Calculated properties

According to r2SCAN with a full core hole, an O atom (neighbours Ga at 1.80 Å (which has 4 O), Zn at 1.92 Å (4 O), Zn at 1.93 Å (5 O)) in amorphous Ga-Zn oxide (Ga:Zn = 2:1) (defect-free, quenched sample 2, 1 eV broadening, energy scale calibrated to ZnO's measured peak) (remark: not checked against measurements; a learned potential made the glass) has an O K-edge XANES peak height (absolute cross section, peak 1 of 2) of 1.00 Mb and an O K-edge XANES peak height (absolute cross section, 2nd of 2 peaks) of 0.37 Mb. According to r2SCAN on HSE06 geometries, a pair made of a substitutional C impurity at the P site and a substitutional C impurity at the P site in ZB InP (charge +1, spin 1/2, about Cs symmetry, nucleus: In with 3 P at 2.56 to 2.63 Å and 1 In at 3.08 Å, 4.02 Å from the atom with the most spin) (remark: this charge is never the stable one) has an atomic spin population (Voronoi partitioning) of 0.066 electrons. At the r2SCAN+rVV10 level, a surface Al atom (bonded to 9 Al, and to Hf of the adsorbate; 0.1 Å above the adsorbate-free surface's top heavy atom; one of 2 alike) beside intact adsorbed Hf(NEtMe)4 on bare Al(111) (coverage 0.69 per nm²) shows a length of the shortest aluminum–aluminum bond of 2.81 Å, a length of the longest aluminum–aluminum bond of 2.90 Å and an Al(surface)-Hf(adsorbate) bond distance of 3.23 Å. At the HSE06 hybrid DFT level, a pair made of a substitutional C impurity at the O site and H at an interstitial site in Hf1 O4 Zr1 [#7] (at an O site coordinated by 2 Hf and 1 Zr (mean distance 2.11 Å), magnetic moment 1 μB in charge state +2 and 0 μB in charge state +1, metastable configuration in charge state +1) (remark: it has rearranged away from the named sites; one charge is never the lowest (negative U); the host also self-traps holes; such energies were too low in their lab check) shows a vertical emission energy for radiative capture of a hole by the defect in charge state +1 of 1.27 eV and a vertical photoionisation energy for hole release from charge state +2 of 3.48 eV. At the ωB97M-V/C-PCM//B3LYP-D4 level, the Si–H bond-breaking reaction of silicon with HF in aqueous media (cluster model: SiH(SiH3)2–H) (plus 4 explicit H2O, etchant conc. 1 M, proceeding associatively) (remark: this method missed its lab check) shows an overall free-energy barrier ΔG‡ (25 °C, largest climb from the reactants or any earlier minimum) of 96.3 kJ/mol and a log₁₀(k_TST/s⁻¹) per bond (25 °C, [etchant] = 1 M) of -4.1. At the HSE06+rVV10 on r2SCAN+rVV10 geometries level, one Pt adatom on freestanding perfect 1H-WSe2 monolayer with the in-plane lattice expanded by 4% biaxially (remark: the same calculation in r2SCAN+rVV10 missed its lab check; the top is a crossing of two electronic states) shows a ΔETS for atom permeation, referenced to the gas-phase atom of -1.88 eV. At the r2SCAN on HSE06 geometries level, N on O's site next to interstitial H in θ-Al2O3 [C2/m] (charge +1, spin 1/2, on the O site with 3 Al at a mean 1.79 Å, about C1 symmetry, nucleus: O with 3 Al at 1.75 to 1.89 Å, 2.6 Å from the atom with the most spin) (remark: this charge is never the stable one; in a test radical the isotropic part was over 25% off the all-electron value) shows an a_iso(¹⁷O) of -25.0 MHz and an anisotropic part b of the ¹⁷O hyperfine interaction (A∥ = a_iso + 2b) of -10.9 MHz. At the r2SCAN on HSE06 geometries level, N on O's site next to N on O's site in cubic Y2O3 [Ia-3] (charge -1, spin 1/2, about C2 symmetry, nucleus: Y with 2 N at 2.25 to 2.26 Å and 4 O at 2.30 to 2.35 Å, 2.25 Å from the atom with the most spin) (remark: this charge is never the stable one; the isotropic part lacks core polarization) shows a ⁸⁹Y isotropic hyperfine coupling constant of 11.2 MHz and an anisotropic ⁸⁹Y hyperfine parameter b (A∥ = a + 2b) of 0.18 MHz. According to DFT (PBEsol), the band of the symmetric Si-C stretch of CH3 bonded to Si (one mode per cell) at the reacting site after the step SiMe3(NMe2) → SiMe3* + NMe2* on Mo(110) with a (2×1) half-layer of O in threefold hollows (lateral cell size 1.1 nm²) (remark: the product may have lower forms) has a d_avg of the bonds involved in the stretching mode of 1.864 Å. At the r2SCAN meta-GGA level, Zn2SnO4 (P4122) with Zr on 12.5% of the Zn sites (3.1×10²¹ cm⁻³) (periodic array of neutral dopants, site beside 4 O, at the undoped r2SCAN lattice, site symmetry 1, no spin-orbit coupling) (remark: not checked against measurements; the host is distorted throughout the cell; another form is close in energy, and other methods may prefer it) shows a computed energy gap between the highest occupied and lowest unoccupied bands of the doped cell on the k-point mesh of 1.395 eV. At the transition-state theory with Eckart tunneling on PW6B95-D3(BJ)//ωB97X-D3(BJ) level, the gas-phase reaction Hf(CH3O)(MeCp)2(CH3) + HOSiH2OSiH2OH → Hf(OSiH2OSiH2OH)(CH3O)(MeCp)2 + CH4 (path: direct proton transfer from the second OH; second reactant: a molecular model of a pair of neighbouring silanols; surface modeled: silica) (remark: not checked against measurements; overstated, as the saddle lies below the reactants) shows a log₁₀[k∞(100 °C)/(cm³ molec⁻¹ s⁻¹)] of -18.5, a log₁₀[k∞(200 °C)/(cm³ molec⁻¹ s⁻¹)] of -18.5, a log₁₀[k∞(300 °C)/(cm³ molec⁻¹ s⁻¹)] of -18.5 and a log₁₀[k∞(400 °C)/(cm³ molec⁻¹ s⁻¹)] of -18.4. At the DFT (PBEsol) level, the band of the Si-O stretch of O bonded to Al and Si (mixed with the Al-O stretch of O bonded to Al and Si; one mode per cell) at the reacting site before the step Al-O-H* + Hf(NMe2)4 → Al-O-Hf(NMe2)3* + HNMe2 (earlier: AlMe3 monomer binds at O-H and loses Me as CH4, then H2O replaces the grafted group's Me with OH, releasing CH4 (twice)) on α-cristobalite SiO2(101) with 4.9 single silanols per nm² (1.6 nm² cell) (remark: not checked against measurements) shows an infrared intensity I⊥ (per cell, field perpendicular to the surface plane) of 70 km/mol. At the RPBE//rev-vdW-DF2 level, Ti(C6H6)2 adsorbed on Si-terminated C54-TiSi2(111) precovered with 17.6 Ti per nm² (1.82 nm² cell) (remark: the same calculation in rev-vdW-DF2 missed its lab check on clean surfaces; it may split as it lands) shows an adsorption energy, with more negative values meaning stronger binding of -0.93 eV and a ΔE_ads relative to the clean surface (positive = weaker adsorption) of -1.17 eV. According to B3LYP-D4/C-PCM with no outer waters, the aqueous [Au(CH3N5)(OH)2(H2O)]⁺ ion (square planar, singlet, ligand bound by 1 ring N, protonated at ring N; ligand, in any protonation state: 5-aminotetrazolate) has an O–H bond length for the most positively charged H of 0.977 Å, a ZPVE of 311.8 kJ/mol and a coordination number of the Au center of 4. According to r2SCAN on r2SCAN+rVV10 geometries, a C atom (bonded to 3 H and N; C-N 1.49 Å; one of 2 alike) of intact adsorbed ZrCp(NMe2)3 on pristine β-Si3N4(0001) (θ = 0.67 nm⁻²) (remark: the surface is metastable, as it has a lower form; partly dissociated, with a bond stretched by over 18%) has a ground-state QTAIM charge of C of 0.30 e, a q_Bader(C) with the core hole (hole charge included) of -0.80 e and a gain in QTAIM electron population of the adsorbate due to the core hole (exaggerates the charge transfer) of 0.18. According to r2SCAN+rVV10, layered hexagonal Zn0.67Mg0.33O (layers constrained to be planar) doped with 4.17% Li on the cation sublattice and charge-compensated by 2.08% vacancies on the O sublattice (unstressed, disorder represented by a single Zn30Mg16Li2O47 quasirandom cell) (remark: not checked against measurements) has a lattice constant a of 3.447 Å and a c of 4.309 Å. At the DD-PBE0 on r2SCAN geometries level, an extra Rh atom in amorphous SiOₓ with x = 1.75 (charge +2, Fermi level at mid-gap, mean over cells' lowest sites) (remark: not checked against measurements; the glass is a bond-switching model) shows an insertion energy relative to an isolated Rh atom of 1.05 eV. According to binary-encounter-Bethe (BEB) theory on G0W0 levels//ωB97X-D3(BJ), gaseous InEt2(hmds) (name: (bis(trimethylsilyl)amido)diethylindium (INCA-1)) (remark: not checked against measurements) has a total ionisation cross section σ_ion for 10 eV electrons of 0.581 Å², a total ionisation cross section σ_ion for 12 eV electrons of 2.14 Å², a total ionisation cross section σ_ion for 15 eV electrons of 7.05 Å², a total ionisation cross section σ_ion for 20 eV electrons of 17.9 Å², a total ionisation cross section σ_ion for 30 eV electrons of 32.7 Å² and a total ionisation cross section σ_ion for 50 eV electrons of 44.1 Å². At the r2SCAN on HSE06 geometries level, B on N's site next to N on B's site in h-BN [P63/mmc] (at the measured lattice, charge +1, spin 1/2, about Cs symmetry, nucleus: B with 2 N at 1.38 to 1.41 Å and 1 B at 1.69 Å, 2.41 Å from the atom with the most spin) shows a nuclear quadrupole coupling constant of ¹¹B of 4.29 MHz and an atomic spin population (Voronoi partitioning) of 0.021 electrons. At the r2SCAN meta-GGA level, an extra Ir atom in porous organosilicate glass (SiCOH) with two methyl groups to three Si (lowest-energy site per supercell, averaged over supercells) (remark: not checked against measurements; the glass is a bond-switching model; inside a band) shows a double donor level (+2/+1) above Ev of -0.59 eV. According to r2SCAN+rVV10, the band of the Al-O stretch of OH bonded to Al (mixed with the bend of OH bonded to Al; motion of the slab's own bonds; 4 modes per cell) at the reacting site before the step O-H* + HfCl4 → O-HfCl3* + HCl on AlN(10-10) passivated with one OH group on every outermost Al and one H atom on every outermost N (lateral cell size 0.9 nm²) has a d_avg of the bonds involved in the stretching mode of 1.735 Å, a Cartesian interatomic force constant along the bond of 19.3 eV/Å² and a contrib. of named motion to band of 70 %. At the ωB97M-V//r2SCAN+rVV10 level, the reaction Ga* + Cl* + HCOOH(g) → Ga(HCOO)* + HCl(g) at a top Ga atom (originally bonded to 3 N and 2 Cl) on GaN(0001) with 75 % Cl coverage relative to top-layer Ga (lateral cell area of 1.05 nm²) (remark: not checked against measurements; the polar slab has an unscreened field) shows a reaction energy ΔE for taking up the ligand of -0.71 eV. According to PBEsol on HSE06 geometries, a pair made of a substitutional Si impurity at the Zr site and an O vacancy defect in monoclinic ZrO2 (charge +1, spin 1/2, on the O site with 3 Zr at a mean 2.09 Å, about C1 symmetry, nucleus: Zr with 6 O at 2.03 to 2.29 Å, with the most spin) (remark: hardly checked against measurements for such a metal; this charge is never the stable one; the orbital term is left out, and may be large; the isotropic part lacks core polarization) has a b(⁹¹Zr) (axial hf coupling, A∥ = a + 2b) of -15.9 MHz. At the r2SCAN meta-GGA level, one excess Re atom in Pd2 Si1 [#189] (kick-out configuration on an Pd site) shows a net Bader charge of rhenium of -0.36 e, a Re magnetic moment of 0 μB, a relaxation volume ΔV_rel of 19.3 Å³, a minimum Re-Si distance of 2.39 Å and a minimum Re-Pd distance of 2.87 Å. At the LAK on r2SCAN geometries level, a Zn atom (bonded to 4 O; 3.57 Å from the defect) at interstitial H (charge -1; as H on metal; nearest metals Zn at 1.7 Å, Zn at 1.8 Å, Zn at 2.9 Å, Zn at 2.9 Å and In at 3.1 Å) in amorphous In-Ga-Zn oxide (In:Ga:Zn = 5:1:6) (remark: such values missed their lab check; a learned potential made the glass; usually not the lowest form at this charge) shows a ⁶⁷Zn quadrupolar coupling constant C_Q of 28.1 MHz. According to DD-PBE0 on HSE06 geometries, a pair made of a substitutional C impurity at the O site and a substitutional Ti impurity at the Hf site in ferroelectric orthorhombic HfO2 (S = 1/2 center of charge +1 and roughly C1 symmetry, on the O site coordinated by 3 Hf at 2.10 Å on average) (remark: this charge is never the stable one; the electron may be partly the host's own) has a total spin population on the C atoms of 0.62 electrons, a total spin population on the Hf atoms of 0.03 electrons, a total spin population on the O atoms of 0.22 electrons and a total spin population on the Ti atoms of 0.12 electrons. At the PBEsol on HSE06 geometries level, a pair made of C on the Si site and a substitutional Sc impurity at the Si site in 4H-SiC (4H polytype, charge 0, spin 1/2, on the hexagonal site of Si and the quasi-cubic site of Si, about Cs symmetry, nucleus: Sc with 4 C at 2.10 to 2.23 Å, part of the defect, 3.0 Å from the atom with the most spin) shows an atomic spin population (Voronoi partitioning) of 0.010 electrons. At the HSE06 hybrid DFT level, a substitutional Gd impurity at the Ta site in ferroelectric LiTaO3 [#161] (remark: the host's gap is unsure; 4f levels left out) shows a triple donor level (+3/+2) above Ev of 0.90 eV, a triple donor level (+3/+2) below Ec of 4.53 eV, a transition level (+2/-2) above Ev of 1.36 eV and a transition level (+2/-2) below Ec of 4.07 eV. At the rev-vdW-DF2 level, Ag impurity at the coincidence-matched Mo(110)/bilayer-graphene heterointerface (solute density one per 1.12 nm², 16:22 coincidence cell, 6.2° rotation, graphene strained by -0.1% and -2.6%) (remark: not checked against measurements; an idealized interface, with no sites tried inside the graphene) shows an impurity segregation energy from substitutional solution in bulk molybdenum, energetically most favourable site (negative if bound) of -1.30 eV. At the harmonic transition-state theory on r2SCAN+rVV10//rev-vdW-DF2 level, SiF3(ads) → SiF2(ads) + F(ads) on the Pt(111) surface (remark: the same calculation in rev-vdW-DF2 missed its lab check on barriers) shows a lg(k_fwd/s⁻¹) at 200 °C of -5.8, a lg(k_fwd/s⁻¹) at 300 °C of -2.5, a lg(k_fwd/s⁻¹) at 400 °C of -0.2 and a log10 kb (s⁻¹ per site, unit coverages) at 300 °C of 10.2. According to DD-PBE0 on HSE06 geometries, Cu on a lattice site in diamond-cubic Ge [#227] (experimental lattice parameters, q = 0, S = 1/2, approximately Cs symmetry) (remark: probably depends on the cell's size; sensitive to the k-mesh) has a total spin population on the Cu atoms of 0.11 electrons and a total spin population on the Ge atoms of 0.89 electrons. According to rev-vdW-DF2, the conversion of adsorbed Ir(acac)3 into adsorbed Ir(CH3C(O)CC(CH3)O)(acac)2 plus adsorbed H on Ir(111) covered beforehand with 11.2 Al per nm² (1.61 nm² cell, acac: acetylacetonate) (remark: the surface itself rearranges; the layer rearranges into a higher form than its reference, and a lower one may exist; the search may have missed a lower arrangement of the layer) has a ZPE correction to Ea,fwd of -0.21 eV.